Computed values

A surface Ru atom (bonded to 2 H and 9 Ru; level with the adsorbate-free surface's top heavy atom; one of 3 alike) beside reacted Ta(NMe2)5 (turned into C10H31N5Ta (with H from the slab, with no bond to the surface)) on H-covered Ru(0001) (θ = 1 ML, fcc sites) (surface concentration Γ = 0.99 nm⁻²) was studied in r2SCAN+rVV10 (remark: other products may be lower), where its minimum Ru–H bond length equals 1.88 Å, its Ru-H bond length (max) equals 1.89 Å, its smallest bonded Ru–Ru distance equals 2.59 Å and its longest Ru-Ru bond distance equals 2.71 Å.